| Formula | Space group | Case | Theory | Remark | Result |
|---|---|---|---|---|---|
| Ba4Ni intermetallic | Fdd2, No. 43 | neutral O interstitial defect (O_i), 30 atoms/cell | optPBE-vdW | - | density of states within about 0.4 eV of the Fermi energy 0.991 states/eV per atom |
| BaPtGa intermetallic | P213, No. 198 | (001) facet, 3.4 Å thick | TM | doubtful: it includes the strain energy of another functional's geometry | surface formation energy 0.93 J/m² |
| zirconium copper phosphide (Zr3CuP) | Cmcm, No. 63 | - | DFT-PBEsol | - | ΔEf -0.64 eV per atom |
| H-type lanthanum pyrosilicate | - | Lu-on-La substitution (Lu_La) (site 1 of 4), substitution level 1/8 | hybrid DFT (HSE06) | - | theoretical widest DOS gap near the Fermi level EF 6.665 eV; theoretical energy gap between occupied and unoccupied states 6.665 eV |
| NiPd3Pt4Bi8 | P-3m1 | - | DFT-PBEsol | - | density of states within about 0.4 eV of the Fermi energy 0.497 states/eV per atom; ΔE_mix vs. P-3m1 NiPtBi2 and P-3m1 PdPtBi2 6.688 meV atom⁻¹ |
| (100)-oriented Ni3GeSi2 surface | P21/m, No. 11 | 11.4 Å thick | hybrid DFT (HSE06) | doubtful: it includes the strain energy of another functional's geometry | surface formation energy 1.65 J/m² |
| BaSrRu2Te2O12 | C2 | - | DFT-PBEsol | - | ΔEf -1.59 eV per atom |
| copper indium gallium selenide (Cu3In2GaSe6) | C2, No. 5 | Mn-on-Cu substitution (Mn_Cu) (site 2 of 4), substitution level 1/6 | hybrid DFT (HSE06) | doubtful: the moment doesn't fit the electron count, so bands are partly filled on this k-mesh | theoretical widest DOS gap near the Fermi level EF 0.762 eV; theoretical energy gap between occupied and unoccupied states 0.000 eV; total magnetization of the cell 4.5 μ_B; largest local spin magnetic moment μ_spin 4.409 μ_B |
| TiTaAl2 | P4/mmm | Zn substituting for Al, 1 in 16 | DFT (r2SCAN) | - | cell parameter a 3.974 Å; lattice parameter c 4.092 Å; mean dopant–neighbour distance over the 12 closest atoms 2.839 Å; change in average atomic volume -0.257 % |
| Zr6MoRh intermetallic | I4/mmm, No. 139 | (100) facet, 9.3 Å thick | hybrid DFT (HSE06) | - | density of states within about 0.2 eV of the Fermi energy 0.861 states/eV per atom |
| LiCd2AlSe4 | I-4 | Ni substituting for Al, 1 in 5 | hybrid DFT (HSE06) | - | theoretical energy gap between occupied and unoccupied states 1.436 eV; total magnetization of the cell 3 μ_B; largest local spin magnetic moment μ_spin 1.569 μ_B |
| GST-124 (GeSb2Te4) | R3m, No. 160 | Cu-on-Ge substitution (Cu_Ge), substitution level 1/4 | DFT (LDA) | doubtful: it includes the strain energy of another functional's geometry | substitution energy E_sub 0.58 eV |
| ScBi2S4Br | C2/m, No. 12 | neutral antisite S on the Br sublattice (S_Br), 48-atom supercell, referenced to the pure elements | MACE-MPA-0 (machine-learned potential) | - | defect formation energy 2.04 eV |
| Nb2Co2In intermetallic | P4/mbm, No. 127 | (101) facet, 5.6 Å thick | DFT (r2SCAN) | - | vacuum work function 3.93 eV |
| BaAg2SnS3Se | P1, No. 1 | Hg-on-Ag substitution (Hg_Ag) (site 2 of 2), substitution level 1/8 | r²SCAN+rVV10 | doubtful: it includes the strain energy of another functional's geometry | substitution energy E_sub 0.88 eV |
| ordered Ga0.2Al0.8As0.2Sb0.8 | R3m, No. 160 | Si-on-Sb substitution (Si_Sb) (site 3 of 4), substitution level 1/28 | DFT (r2SCAN) | doubtful | substitution energy E_sub 1.26 eV |
| (10-10)-oriented hexagonal ScRuSi surface | - | 11.9 Å thick | DFT (r2SCAN) | - | average nearest-neighbour interatomic distance 2.535 Å; vertical distance between the film's topmost and bottommost nuclei 10.58 Å; separation of the closest pair of atoms 2.379 Å |
| Rh2PtNiAl4 intermetallic | R-3m, No. 166 | neutral antisite Ni on the Pt sublattice (Ni_Pt), 32-atom supercell, referenced to the pure elements | DFT-PBEsol | - | defect formation energy 0.76 eV |
| Mg3Zr4 intermetallic | P63/m, No. 176 | - | DFT-PBEsol | - | density of states within about 0.4 eV of the Fermi energy 0.880 states/eV per atom |
| VZn3Ga3 intermetallic | R-3m, No. 166 | - | DFT (r2SCAN) | - | density of states within about 0.4 eV of the Fermi energy 0.273 states/eV per atom |
| IrCu3 | P63/mmc | (10-10) surface, 13.4 Å film | DFT-PBEsol | - | surface formation energy 2.20 J/m² |
| rhombohedral lanthanum gallium oxide | - | neutral La-site vacancy (V_La), 30-atom supercell, referenced to the pure elements | PBEsol+D3 | doubtful: it includes the strain energy of another functional's geometry | defect formation energy 13.69 eV |
| Sn3Si5 | P3m1 | - | DFT (r2SCAN) | doubtful | density of states within about 0.4 eV of the Fermi energy 0.151 states/eV per atom |
| Ir2Pd3 intermetallic | R-3m, No. 166 | Au-on-Pd substitution (Au_Pd) (next to 3 Ir and 9 Pd), substitution level 1/21 | DFT-PBEsol | - | density of states within about 0.4 eV of the Fermi energy 1.225 states/eV per atom |